PET-OMAD-S (machine-learned potential) gives Pd_{Ag} in Zr2AgIn in P4/mmm (sublattice concentration 1/8) a substitution energy E_sub of -1.08 eV. OFR2 predicts that Ni8Zn3Hg3Ge2 in Amm2 has a density of states N(E) averaged over approximately E_F ± 0.4 eV of 0.582 states/eV per atom.